First-principles data

crystal & space group & case & theory & result \\
\hline
orthorhombic HoPt$_{4}$ & Imma, #74 & - & r²SCAN & plasma energy ħω_p (r2SCAN) 4.32 eV; line resistivity at 8 nm linewidth and 300 K (square cross-section, r2SCAN) 20.7 uOhm cm; r2SCAN electron-phonon resistivity at 77 K in the Ziman approximation 4.59 uOhm cm; Drude relaxation time at room temperature (r2SCAN) 11.8 fs; r2SCAN phonon-limited TCR at room temperature 0.345 % per K; resistivity anisotropy ρ$_{max}$/ρ$_{min}$ (r2SCAN) 3.25 \\
orthorhombic BiLa$_{4}$Se$_{3}$ & Pmmm, #47 & - & r²SCAN & plasma energy ħω_p (r2SCAN) 3.97 eV; line resistivity at 8 nm linewidth and 300 K (square cross-section, r2SCAN) 42.8 uOhm cm; r2SCAN electron-phonon resistivity at 77 K in the Ziman approximation 7.55 uOhm cm; Drude relaxation time at room temperature (r2SCAN) 8.5 fs; r2SCAN phonon-limited TCR at room temperature 0.344 % per K; resistivity anisotropy ρ$_{max}$/ρ$_{min}$ 1.69 \\
Th2Hg3Sn3 & Pmmm & spin-orbit: if heavy & the bands' velocities (r2SCAN, with PBEsol's spin-orbit correction) & plasma energy ħω_p (r2SCAN) 4.98 eV \\
orthorhombic Cu$_{2}$Ga$_{3}$Y$_{3}$ & Cmcm, #63 & - & r²SCAN & plasma energy ħω_p (r2SCAN) 3.16 eV; line resistivity at 8 nm linewidth and 300 K (square cross-section, r2SCAN) 42.1 uOhm cm; r2SCAN electron-phonon resistivity at 77 K in the Ziman approximation 9.75 uOhm cm; Drude relaxation time at room temperature (r2SCAN) 9.1 fs; temperature coefficient of resistivity (TCR) due to electron-phonon scattering at room temperature 0.352 % per K; resistivity anisotropy ρ$_{max}$/ρ$_{min}$ (r2SCAN) 2.89 \\
tetragonal O$_{4}$Pd$_{2}$Y & I4$_{1}$/a, #88 & - & r²SCAN & plasma energy ħω_p (r2SCAN) 2.80 eV; line resistivity at 8 nm linewidth and 300 K (square cross-section, r2SCAN) 26.3 uOhm cm; r2SCAN electron-phonon resistivity at 77 K in the Ziman approximation 5.97 uOhm cm; Drude relaxation time at room temperature (r2SCAN) 18.9 fs; r2SCAN phonon-limited TCR at room temperature 0.359 % per K; resistivity anisotropy ρ$_{max}$/ρ$_{min}$ (r2SCAN) 80.15 \\
Pr2ZnSb4 & P-4m2 & - & r²SCAN & plasma energy ħω_p (r2SCAN) 4.63 eV; line resistivity at 8 nm linewidth and 300 K (square cross-section, r2SCAN) 45.2 uOhm cm; r2SCAN electron-phonon resistivity at 77 K in the Ziman approximation 6.92 uOhm cm; Drude relaxation time at room temperature 6.8 fs; r2SCAN phonon-limited TCR at room temperature 0.345 % per K; resistivity anisotropy ρ$_{max}$/ρ$_{min}$ (r2SCAN) 6.22 \\
rhombohedral Al$_{7}$Mg$_{6}$ & R-3m, #166 & - & r²SCAN & plasma energy ħω_p (r2SCAN) 6.55 eV; line resistivity at 8 nm linewidth and 300 K (square cross-section, r2SCAN) 18.5 uOhm cm; r2SCAN electron-phonon resistivity at 77 K in the Ziman approximation 1.22 uOhm cm; Drude relaxation time at room temperature (r2SCAN) 11.4 fs; r2SCAN phonon-limited TCR at room temperature 0.383 % per K; resistivity anisotropy ρ$_{max}$/ρ$_{min}$ (r2SCAN) 1.83 \\
Er5P4S & I4/m & - & r²SCAN & plasma energy ħω_p (r2SCAN) 3.78 eV; line resistivity at 8 nm linewidth and 300 K (square cross-section, r2SCAN) 34.9 uOhm cm; r2SCAN electron-phonon resistivity at 77 K in the Ziman approximation 1.98 uOhm cm; Drude relaxation time at room temperature (r2SCAN) 22.2 fs; temperature coefficient of resistivity (TCR) due to electron-phonon scattering at room temperature 0.385 % per K; resistivity anisotropy ρ$_{max}$/ρ$_{min}$ (r2SCAN) 1.08 \\